SnPbO₂ [P4mm, tetragonal], neutral tin-on-lead antisite (Sn_Pb), supercell of 32 atoms | rev-vdW-DF2 | average outward displacement of the defect's nearest neighbors -0.048 Å | maximum host-atom displacement 0.052 Å
3C-SiC, neutral silicon monovacancy (V_Si), supercell of 32 atoms | r2SCAN meta-GGA | average outward displacement of the defect's nearest neighbors 0.172 Å | maximum host-atom displacement 0.172 Å
PdPt₆Li [P4/mmm, tetragonal], neutral platinum monovacancy (V_Pt) (next to 4 Pd and 8 Pt), supercell of 32 atoms | GGA-PBE | average outward displacement of the defect's nearest neighbors -0.048 Å | maximum host-atom displacement 0.102 Å
TaSi4C5 [P3m1], neutral Si vacancy (site 2 of 4), 40-atom cell | r2SCAN meta-GGA | average outward displacement of the defect's nearest neighbors 0.191 Å | maximum host-atom displacement 0.192 Å
BaHfCCl [R3m], neutral C vacancy, 28-atom cell | GGA-PBE | average outward displacement of the defect's nearest neighbors 0.145 Å | maximum host-atom displacement 0.145 Å
Re24Ti5 [I-43m], neutral Ti vacancy (next to 12 Re and 4 Ti), 29-atom cell | GGA-PBEsol | average outward displacement of the defect's nearest neighbors -0.025 Å | maximum host-atom displacement 0.111 Å
VMoSTe3 [P3m1], neutral S-on-Mo antisite, 24-atom cell | rVV10 | average outward displacement of the defect's nearest neighbors 0.129 Å | maximum host-atom displacement 0.209 Å
MoW₂NbSe₈ [Pmm2, orthorhombic], neutral selenium monovacancy (V_Se) (next to 1 Mo and 2 W), supercell of 24 atoms | r2SCAN+rVV10 | average outward displacement of the defect's nearest neighbors -0.043 Å | maximum host-atom displacement 0.063 Å
AlGa₂InO₆ [R3, rhombohedral], neutral aluminum-on-gallium antisite (Al_Ga) (site 1 of 2), supercell of 40 atoms | GGA-PBEsol | average outward displacement of the defect's nearest neighbors -0.052 Å | maximum host-atom displacement 0.063 Å
Zn₂CdTe₃ [P3m1, trigonal], neutral zinc monovacancy (V_Zn) (site 2 of 2), supercell of 24 atoms | GGA-PBE | average outward displacement of the defect's nearest neighbors -0.126 Å | maximum host-atom displacement 0.322 Å
TiNbCN [R3m], neutral C vacancy, 28-atom cell | GGA-PBEsol | average outward displacement of the defect's nearest neighbors 0.121 Å | maximum host-atom displacement 0.154 Å
β-GaS [P6₃/mmc, hexagonal], neutral gallium monovacancy (V_Ga), supercell of 32 atoms | PBE+D3(BJ) | average outward displacement of the defect's nearest neighbors -0.019 Å | maximum host-atom displacement 0.767 Å
Ni3PtSi4 [Pm], neutral Pt-on-Ni antisite (site 2 of 3), 32-atom cell | r2SCAN meta-GGA | average outward displacement of the defect's nearest neighbors 0.068 Å | maximum host-atom displacement 0.112 Å
AlBN₂ [R3m, rhombohedral], neutral nitrogen monovacancy (V_N) (site 1 of 4), supercell of 32 atoms | r2SCAN meta-GGA | average outward displacement of the defect's nearest neighbors -0.034 Å | maximum host-atom displacement 0.077 Å
ordered Sn₀.₅Ge₀.₅Te [Pm, monoclinic], neutral tellurium-on-germanium antisite (Te_Ge) (site 1 of 2), supercell of 24 atoms | GGA-PBEsol | average outward displacement of the defect's nearest neighbors 0.129 Å | maximum host-atom displacement 0.282 Å
Zr₂CN [Pmmm, orthorhombic], neutral zirconium monovacancy (V_Zr) (next to 2 C and 4 N), biaxially strained by +3% in the (100) plane ({110} in cubic notation), cell of 32 atoms | GGA-PBEsol | average outward displacement of the defect's nearest neighbors 0.132 Å | maximum host-atom displacement 0.147 Å
ordered Ge₀.₅Si₀.₅C [P6₃mc, hexagonal], neutral carbon monovacancy (V_C) (next to 3 Ge and 1 Si), supercell of 32 atoms | GGA-PBEsol | average outward displacement of the defect's nearest neighbors -0.037 Å | maximum host-atom displacement 0.045 Å
Co₂NiSi₆ [P3̄m1, trigonal], neutral silicon-on-cobalt antisite (Si_Co), supercell of 36 atoms | GGA-PBEsol | average outward displacement of the defect's nearest neighbors 0.132 Å | maximum host-atom displacement 0.154 Å
AlScY₂N₄ [R3m, rhombohedral], neutral aluminum monovacancy (V_Al), supercell of 32 atoms | r2SCAN meta-GGA | average outward displacement of the defect's nearest neighbors 0.138 Å | maximum host-atom displacement 0.162 Å
B3 AlSb, neutral aluminum monovacancy (V_Al), supercell of 32 atoms | GGA-PBEsol | average outward displacement of the defect's nearest neighbors -0.285 Å | maximum host-atom displacement 0.285 Å
hexagonal La₂O₃, neutral oxygen monovacancy (V_O) (4-fold site), supercell of 30 atoms | GGA-PBEsol | average outward displacement of the defect's nearest neighbors 0.070 Å | maximum host-atom displacement 0.117 Å
Mg₂GeSiO₆ [R3, rhombohedral], neutral oxygen monovacancy (V_O) (site 1 of 2), supercell of 40 atoms | GGA-PBE | average outward displacement of the defect's nearest neighbors -0.004 Å | maximum host-atom displacement 0.243 Å
Ga₃In₂P₃As₂ [Cm, monoclinic], neutral indium-on-gallium antisite (In_Ga) (next to 1 As and 3 P), supercell of 30 atoms | GGA-PBE | average outward displacement of the defect's nearest neighbors 0.138 Å | maximum host-atom displacement 0.141 Å
GaSb [I4̄m2, tetragonal], neutral antimony monovacancy (V_Sb), (001)-oriented, in-plane biaxial strain of +3%, supercell size 32 atoms | GGA-PBEsol | average outward displacement of the defect's nearest neighbors -0.213 Å | maximum host-atom displacement 0.743 Å
In3GaAs2Sb2 [P-4m2], neutral Ga-on-In antisite (next to 4 As), 32-atom cell | GGA-PBE | average outward displacement of the defect's nearest neighbors -0.134 Å | maximum host-atom displacement 0.135 Å
Ti₃LiSe₆ [P3̄m1, trigonal], neutral titanium monovacancy (V_Ti) (site 1 of 2), supercell of 30 atoms | PBE+D3(BJ) | average outward displacement of the defect's nearest neighbors -0.065 Å | maximum host-atom displacement 0.167 Å
Ce [Fm-3m], neutral Ce vacancy, 27-atom cell | GGA-PBEsol | average outward displacement of the defect's nearest neighbors -0.093 Å | maximum host-atom displacement 0.093 Å
MoTaS2Se2 [P3m1], neutral Se vacancy (next to 3 Ta), 24-atom cell | PBE+D3(BJ) | average outward displacement of the defect's nearest neighbors 0.148 Å | maximum host-atom displacement 0.329 Å
FeAgRb₄F₈ [C2/m, monoclinic], neutral rubidium monovacancy (V_Rb) (site 1 of 2), supercell of 28 atoms | GGA-PBEsol (remark: not the ground state) | average outward displacement of the defect's nearest neighbors 0.156 Å | maximum host-atom displacement 0.356 Å
Al3AsSb2 [Cm], neutral As-on-Sb antisite, 30-atom cell | r2SCAN meta-GGA | average outward displacement of the defect's nearest neighbors -0.149 Å | maximum host-atom displacement 0.155 Å
CuAu-ordered GaP₀.₅As₀.₅, neutral phosphorus monovacancy (V_P), supercell of 32 atoms | GGA-PBEsol | average outward displacement of the defect's nearest neighbors -0.210 Å | maximum host-atom displacement 0.232 Å
AuHf₂ [I4/mmm, tetragonal], neutral gold monovacancy (V_Au), (001)-oriented, in-plane biaxial strain of -0.75%, supercell size 27 atoms | GGA-PBEsol | average outward displacement of the defect's nearest neighbors -0.014 Å | maximum host-atom displacement 0.046 Å